Calculated properties

[HSE06] Na-Sc co-doped wurtzite ZnO with 4.17% Na and 4.17% Sc on the cation sites, single-domain, fully relaxed Zn44Na2Sc2O48 supercell, one special quasi-random structure (remark: not checked against measurements): stiffness coefficient C11 = 202 GPa, stiffness coefficient C12 = 116 GPa, stiffness coefficient C13 = 101 GPa, stiffness coefficient C33 = 194 GPa, stiffness coefficient C44 = 41 GPa
[r2SCAN+rVV10] wurtzite AlN with Mg on 16.7% of the cation sites and V on 8.33% of the cation sites, stress-free, one quasi-random Al36Mg8V4N48 cell, single domain (remark: not checked against measurements): stiffness coefficient C11 = 345 GPa, stiffness coefficient C12 = 134 GPa, stiffness coefficient C13 = 111 GPa, stiffness coefficient C33 = 299 GPa, stiffness coefficient C44 = 104 GPa